First-principles data

r2SCAN+rVV10 predicts that AgSnAsTe3 (space group #11) has a ρ_calc of 6.70 g/cm³.

DFT (r2SCAN) predicts that the yttrium copper fluoride YCu2F6 (space group #12) has a ρ_calc of 4.50 g/cm³.